Computed values

Crystal; Method; Remark; Adsorption energy from the free atom (negative if bound) [eV]
P adatom on Ag(111); DFT-PBEsol; not checked against measurements; -3.336